Calculations on a-HfO₂/a-InGa₃Zn₂O₈ interface with a nearby oxygen vacancy (6.3 Å deep in the a-InGa₃Zn₂O₈ layer measured from interface 2, bonded to 3 Ga and 1 Zn) with HISS (remark: one site in one model; shallow levels aren't counted; a nearby site is lower; a lower state of another sort isn't counted; a lower structure may be missing) yield a preferred charge state for a Fermi level at the valence band top of amorphous InGa₃Zn₂O₈ of 2 e and an equilibrium charge state at EF = EC in a-InGa₃Zn₂O₈ of 0.00 e.

With HSE06 hybrid DFT, we obtain for a Ga vacancy with added 2 H near the interface of amorphous Al₂O₃ on amorphous InGa₃Zn₂O₈ (2.2 Å from interface 1 on the amorphous InGa₃Zn₂O₈ side) (remark: one site in one model; shallow levels aren't counted; includes a wider rearrangement of the stack) a preferred charge state for a Fermi level at the valence band top of amorphous InGa₃Zn₂O₈ of 3 e and an equilibrium charge state at EF = EC in a-InGa₃Zn₂O₈ of -1 e.